Computed values

When PdK2Br4F2 (space group No. 12) is calculated with r2SCAN+rVV10 shifted to the HSE06 gap, the refractive index nearly perpendicular to (100) at a wavelength of 589 nm is 1.86, the n (λ = 589 nm, E at 7° to c) is 2.67 and the refractive index nb at 589 nm is 2.80.